DFT results

a parallel bilayer of WSe2 with its upper layer shifted 5/12 of the cell's long diagonal from AbA AbA stacking (under a vertical pressure of 8 GPa, sites lettered from the bottom, anions in capitals, AbA BcB is at 1/3) was studied in r2SCAN+rVV10 (remark: not checked against measurements), where its H − H(AbA BcB) equals 33.23 meV per unit cell, its interlayer separation measured between the facing planes of atoms equals 2.787 Å and its change in electrostatic potential from the bottom vacuum to the top vacuum equals -86.6 mV.

The reaction HfCl4 → HfCl3* + Cl* (dissociative adsorption) on bare Si(100), with buckled dimers (p(2×2)) (cell cross-section 1.18 nm² parallel to the surface) was studied in rev-vdW-DF2//r2SCAN+rVV10 (remark: not checked against measurements), where its E(product) − E(separated reactants) equals -1.47 eV and its energy of the product at the best site found, relative to the separated reactants equals -1.50 eV.

Within r2SCAN+rVV10, the reaction ZnCl2* + CH3CN(g) → ZnCl2(CH3CN)* at a top Zn atom (originally bonded to 3 O) on bare wurtzite ZnO(10-10) (1.34 nm² cell) (remark: not checked against measurements; a state may be metastable) is found to have a reaction energy for uptake of the ligand of -0.81 eV.

the gas-phase ion-pair formation e⁻ + ZnH(NEtMe) → ZnH⁻ + NEtMe⁺ (rearranged) + e⁻ was studied in r2SCAN-D4//ωB97X-D3(BJ) (remark: not checked against measurements), where its thermochemical onset at 0 K equals 7.43 eV.

Mn solute at the Σ7(321)[-111] STGB of fcc Cu (1 solute atom per 0.96 nm²) was studied in DFT-PBEsol (remark: only its sign in r2SCAN was checked against measurements), where its Rice-Wang change in work of separation per solute atom, solute left in its as-cleaved position (negative if embrittling) equals 0.29 eV.

Within RPBE ΔSCF on r2SCAN+rVV10 geometries, a C atom (bonded to 3 F and C; 2.9 Å above the adsorbate-free surface's top heavy atom) of intact adsorbed hexafluoroacetylacetone (enol) on bare CoSi<sub>2</sub>(111) slab whose topmost trilayer is Si–Co–Si (areal coverage of 0.91 per square nanometer) (remark: not checked against measurements) is found to have a core-level C 1s binding-energy shift (relative to C bonded to 3 F and C in gaseous Hhfac, 1.34, 1.34, 1.34 and 1.52 Å from its heavy neighbours, after adding the adsorbate-free surface's work function) of -2.63 eV.

Within HSE06 on r2SCAN geometries, an O atom (bonded to 1 Ga and 3 Zn; 2.99 Å from the defect) at an O vacancy holding one H (charge +1; as H on metal; the missing O was bonded to 1 In, 1 Ga and 2 Zn; nearest metals Zn at 2.0 Å, Zn at 2.0 Å, In at 2.2 Å, Ga at 2.5 Å and Zn at 3.4 Å) in In-Ga-Zn oxide (amorphous, 1:1:2 metal atomic ratio) (remark: such values missed their lab check; a learned potential made the glass) is found to have a C_Q(¹⁷O) of 3.36 MHz.

Within r2SCAN-D4/SMD//B3LYP-D4 with no outer waters, the aqueous-phase ligand substitution [Zn(H<sub>2</sub>O)<sub>6</sub>]²⁺ + C<sub>2</sub>H<sub>2</sub>O<sub>2</sub>S²⁻ → [Zn(C<sub>2</sub>H<sub>2</sub>O<sub>2</sub>S)(H<sub>2</sub>O)<sub>4</sub>] + 2 H<sub>2</sub>O (ligand, in any protonation state: thioglycolate) (remark: the same calculation in ωB97M-V/SMD missed its lab check; the method's mean absolute error on like measurements is 8.8 log units) is found to have a binding constant expressed as log10 K at 25 °C of 23.2.

Within transition-state theory on ωB97M-V//PBE0-D3(BJ), the gas-phase reaction WOF4 + H2 → W(O)HF3 + HF (remark: not checked against measurements) is found to have a log10 of the reaction frequency per molecule (s⁻¹) in 100 Pa of co-reactant at 200 °C of -13.9, a log10 of the reaction frequency per molecule (s⁻¹) in 100 Pa of co-reactant at 300 °C of -10.7 and a log10 of the reaction frequency per molecule (s⁻¹) in 100 Pa of co-reactant at 400 °C of -8.5.

Within RPBE on rescaled r2SCAN geometries, interstitial H diffusion in cubic NbC in Fm-3m, #225 (remark: not checked against measurements; the barrier differs much at the rougher settings that chose the path) is found to have a migration energy for three-dimensional diffusion excluding zero-point energy of 0.45 eV and a migration energy E<sub>m</sub> for three-dimensional diffusion including r2SCAN ZPE of 0.31 eV.

The initial uptake of tricarbonyl(trimethylenemethane)ruthenium after the inhibitor butanal (100 Pa; a layer with a one-molecule gap in each cell wherever it stays) on clean ruthenium (0001) versus OH-terminated amorphous SiO<sub>2</sub> (4.1 OH/nm²) (p<sub>precursor</sub> = 10 Pa) was studied in transition-state theory on optB88-vdW//r2SCAN+rVV10 (no better than guessing on published processes) (remark: r2SCAN+rVV10 missed its lab check on sticking probabilities; first steps on ideal surfaces, not a film's selectivity; one patch of a glass that a learned potential made; the reference surface relaxed to a lower form; the slab has a lower form; this approach missed its lab check on selectivity; uptake on Ru(0001) is rough), where its log10 of the ratio of the uptake rate on Ru(0001) to that on SiO<sub>2</sub> at 150 °C equals 0.6.

Within DD-PBE0 on HSE06 geometries, H<sub>i</sub>-N<sub>i</sub> in GaN (charge +1, spin 1/2, about C1 symmetry, nucleus: N with 1 N at 1.34 Å and 2 Ga at 1.91 to 1.92 Å, part of the defect and with the most spin) is found to have an isotropic ¹⁴N hfcc of 25.8 MHz, a ¹⁴N anisotropic hyperfine constant b (A∥ = a + 2b) of 33.8 MHz, an e²Qq/h (¹⁴N) of -3.58 MHz and an atomic spin population (Voronoi partitioning) of 0.634 electrons.

Within harmonic transition-state theory on r2SCAN+rVV10//rev-vdW-DF2, the elementary step Rh(C<sub>2</sub>H<sub>5</sub>)(CO)<sub>2</sub>* + * → Rh(C<sub>2</sub>H<sub>4</sub>)(CO)<sub>2</sub>* + H* on Rh(111) (remark: the same calculation in rev-vdW-DF2 missed its lab check on barriers; the slab's lower magnetic state isn't used; further bonds break past the saddle) is found to have a log10(k<sub>1</sub>/s⁻¹), forward step, T = 200 °C of 9.5, a log10(k<sub>1</sub>/s⁻¹), forward step, T = 300 °C of 10.3, a log10(k<sub>1</sub>/s⁻¹), forward step, T = 400 °C of 10.8 and a common logarithm of the rate constant of the back reaction in s⁻¹ per site, at 300 °C and unit coverages of 5.6.

the gas-phase reaction AlH2(NH2) → AlH(NH2) + H was studied in a collision-limit estimate on CCSD(T)//PBE0-D3(BJ) (remark: not checked against measurements), where its log10 of the upper limit to the high-pressure-limit rate constant (s⁻¹) at 200 °C equals -22.8, its log10 of the upper limit to the high-pressure-limit rate constant (s⁻¹) at 300 °C equals -15.9 and its log10 of the upper limit to the high-pressure-limit rate constant (s⁻¹) at 400 °C equals -11.0.

inward migration of boron at the Ni/Si-terminated (111) surface of NiSi (axes b < a < c, 1.3 B atoms/nm², from its most stable site on the surface to that up to 2.15 Å deep) was studied in RPBE on rescaled rev-vdW-DF2 geometries (remark: not checked against measurements), where its overall activation barrier E<sub>a</sub> (not ZPE-corrected) equals 0.87 eV.

Within r2SCAN+rVV10, the reaction MoCp2H2 → MoH2(C5H5)* + C5H5* (MoCp2H2 = bis(cyclopentadienyl)dihydridomolybdenum) at a full inhibitor layer of bis(dimethylamino)dimethylsilane (bound by SiMe2(NMe2)2 → SiC4H12N* + C2H6N*; 1.1 per nm²), less one molecule per cell, on clean TiN(100) (cell footprint 1.78 nm²) (remark: a spectator ligand has slipped on or left its metal; an unconfirmed saddle; its electronic state is in doubt) is found to have a minimum reacting Mo-C separation at the transition state among 5 of 2.26 Å, a d(Mo–C)_TS, longest of 5 reacting pairs of 3.78 Å, a TS bond length of the reacting Mo–N pair of 2.03 Å and a TS bond length of the reacting C–Ti pair of 4.74 Å.

Within HSE06 ΔSCF, a Si atom (bonded to 1 H at 1.49 Å and 3 Si at 2.32 to 2.33 Å; bonded to the added H; 5.4 Å into the Si from the interface) at a Si vacancy with added 2 H (charge +1; spin moment 1 μB; 3.8 Å into the Si from the interface) in a stack of Si<sub>3</sub>N<sub>4</sub>/Si(001) (remark: atoms' shifts narrowly missed their lab check; one small model of the interface; the mean of any spin-split line; the frozen core made Si's shifts 12% too large in test molecules) is found to have a Si 2p binding energy minus its mean over interior atoms of the silicon without the defect of 0.07 eV.

Within RPBE at r2SCAN's lattice, Si-site vanadium paired with a F interstitial in 4H-SiC in P6<sub>3</sub>mc, #186 (4H polytype, charge +2, Cs symmetry, atom: the defect's F, with 1 C and 1 V as neighbours) is found to have an Einstein frequency along the stiffest axis (all other atoms fixed) of 728 cm⁻¹.

Within HSE06 on r2SCAN geometries, an O atom (bonded to 1 In and 3 Ga; 2.95 Å from the defect) at interstitial H (charge -1; as H on metal; nearest metals Ga at 1.6 Å, In at 2.1 Å, Zn at 2.6 Å, Zn at 3.2 Å and Zn at 3.3 Å) in melt-quenched amorphous InGaZnO<sub>4</sub> (quench rate 3 K/ps) (remark: such values missed their lab check; a learned potential made the glass; usually not the lowest form at this charge; includes a lasting rearrangement of the glass) is found to have a C_Q(¹⁷O) of -3.60 MHz.

layered hexagonal AlN doped with 33.3 cat% In, held flat (pinned to the wurtzite polymorph's (0001) surface mesh, biaxial in-plane strain of -1%, cation disorder from a single Al<sub>32</sub>In<sub>16</sub>N<sub>48</sub> SQS) was studied in r2SCAN+rVV10, where its effective coordination number of aluminum equals 3.3, its mean bond length around Al equals 1.809 Å, its effective coordination number of indium equals 3.3, its mean bond length around In equals 2.031 Å, its effective coordination number of nitrogen equals 3.0 and its mean bond length around N equals 1.848 Å.

C on O's site in alpha-quartz SiO2 in P3221 (charge -1, spin 1/2, about C1 symmetry, nucleus: O with 2 Si at 1.61 to 1.66 Å, 2.77 Å from the atom with the most spin) was studied in PBEsol on HSE06 geometries, where its Fermi contact hyperfine coupling a<sub>iso</sub> of ¹⁷O equals -2.36 MHz, its ¹⁷O anisotropic hfi parameter (A∥ − a)/2 equals -3.19 MHz, its nuclear quadrupole coupling constant of ¹⁷O equals -4.52 MHz and its atomic spin population (Voronoi partitioning) equals 0.018 electrons.

Mo<sub>2</sub>GaC MAX phase (r2SCAN-relaxed structure) was studied in DFT-r2SCAN, where its ρ₀λ product along a (constant mean free path approximation) equals 7.67 ×10⁻¹⁶ Ω m², its c-axis ρ₀λ figure of merit in the constant-mean-free-path approximation equals 16.6 ×10⁻¹⁶ Ω m² and its ρ<sub>0λ</sub> from the directionally averaged conductivity in the constant-mean-free-path approximation equals 9.35 ×10⁻¹⁶ Ω m².

the gas-phase dissociative ionization e⁻ + Si(OH)(OMe)3 → Si(OH)(OMe)2 + OCH3⁺ (rearranged) + 2 e⁻ was studied in B2GP-PLYP-D3(BJ)//ωB97X-D3(BJ) (remark: not checked against measurements), where its thermochemical onset at 0 K equals 12.48 eV.

Within ωB97M-V//ωB97X-D3(BJ), the gas-phase dissociative electron attachment e⁻ + MoCp(NO) → MoCp⁻ + NO (remark: not checked against measurements; a ground state's spin is unsure; spin-contaminated) is found to have a thermochemical onset at 0 K of 2.18 eV.